Computed values

HISS predicts that the (100) surface plane of tetragonal PtFe8 (I4/mmm) (12.8 Å thick film) has a net moment of 2.67 μB per atom.
DFT (PBEsol) predicts that monoclinic Y3Ca3P3Te2S (Cm) has a longitudinal speed of sound in a polycrystal of 5.252 km/s, a transverse speed of sound in a polycrystal of 3.122 km/s and an elastic Debye temperature of 351.5 K.
PET-OMAD-S (machine-learned potential) predicts that a neutral vacant Pd site in tetragonal InPd2Zr3 (P4/mmm) (24-atom cell, chemical potentials of the pure elements) (remark: doubtful: it relaxed to a cell whose proportions differ from the given one's by over 8%) has a defect formation energy of 2.45 eV.
DFT (r2SCAN) predicts that the (11-20) surface plane of hexagonal AlNiPdHf (P-6m2) (10.4 Å thick film) has a work function of 4.43 eV.
PET-MAD-S 1.6+D3(BJ) (machine-learned potential) gives a neutral Ga antisite on the In site in triclinic GaInTe3 (P1) (30-atom cell, chemical potentials of the pure elements) a defect formation energy of 0.12 eV.
DFT (r2SCAN) gives rhombohedral AuBa2N (R-3m) (remark: doubtful) a hole mass (harmonic mean over directions) of 0.545 m_e.
DFT (r2SCAN) gives the (110) surface plane of tetragonal CuIrTi4 (P4/mmm) (8.5 Å thick film) a work function of 4.08 eV.
DFT (PBEsol) predicts that the (11-20) surface plane of trigonal Ni4PdCo (P3m1) (5.1 Å thick film) has a net moment of 0.83 μB per atom.
hybrid DFT (HSE06) gives a neutral In antisite on the Y site (site 2 of 2) in orthorhombic InSc4Y2N7 (Imm2) (simulation box of 28 atoms) a calculated widest gap near the Fermi level of 1.757 eV and a calculated gap between filled and empty levels of 1.757 eV.
DFT (PBEsol) gives the (110) surface plane of cubic WO2 (Fm-3m) (6.9 Å thick film) a calculated band gap of 0.00 eV.
hybrid DFT (HSE06) predicts that a neutral Mo antisite on the Ta site (site 1 of 2) in tetragonal AlMoTa2N2 (P4/nmm) (48-atom cell, chemical potentials of the pure elements) (remark: doubtful: it includes the strain energy of another functional's geometry) has a defect formation energy of 1.83 eV.
rev-vdW-DF2 predicts that YAg8 (I4/mmm) has a calculated band gap of 0.00 eV.
optB88-vdW predicts that a neutral N interstitial in tetragonal Pd9TaMg2 (P4/mmm) (24-atom cell, chemical potentials of the pure elements) (remark: doubtful: it includes the strain energy of another functional's geometry) has a defect formation energy of 1.09 eV.
LAK gives Fe3Pd5 (Cmmm) a density of states within about 0.4 eV of the Fermi level of 0.604 states/eV per atom, a spin polarisation near the Fermi level of -63.11 % and a largest spin moment on one atom of 3.406 μB.
DD-r2SCANH predicts that a Ru atom occupying a Be lattice site in wurtzite BeO (25% Ru substitution) (remark: doubtful) has a calculated widest gap near the Fermi level of 3.006 eV. In experiments on undoped BeO (P63mc), the band gap is 10.6 eV.
SevenNet-0 (machine-learned potential) gives the (110) surface plane of cubic GaCoRuTa (F-43m) (6.4 Å thick film) a surface energy of 1.65 J/m².
MACE-MPA-0+D3(BJ) (machine-learned potential) predicts that BaSrCu2O3 (P-1) has a bulk modulus of 50 GPa.
DFT (PBEsol) gives a (10-10) thin film of Ga2MnMg6 (thickness t ≈ 14 Å (ordered-cell indices), In substitution at the outermost Ga sites) a net moment of 0.36 μB per atom.
DFT (r2SCAN) gives monoclinic Ga8Si3GeO4 (C2) a density of states within about 0.4 eV of the Fermi level of 0.089 states/eV per atom and an energy of mixing from Ga2SiO and Ga2GeO in the I-42d structure of 0.345 meV/atom.
hybrid DFT (HSE06) predicts that a (10-10) thin film of Cu6La2Sr (approximately 13 Å in thickness, {11-20}-oriented in the parent hexagonal frame, lithium in place of the outermost copper) (remark: doubtful) has a work function of 3.33 eV.
DFT (PBEsol) gives the (10-10) surface plane of hexagonal Fe3VTa2 (P63/mmc) (4.2 Å thick film) a work function of 4.40 eV.
N12 gives NaMgSO4F (C2/c) a median energy of the optical transitions of 13.23 eV.
r2SCAN+D4 gives a neutral C interstitial in AgCu7 (Cmmm) (32-atom cell) a density of states within about 0.4 eV of the Fermi level of 0.289 states/eV per atom.
DFT (PBEsol) gives a Ti atom occupying a vanadium lattice site in tetragonal VCu3S4 (I-42m) (site fraction 1/4) a calculated gap between filled and empty levels of 0.000 eV.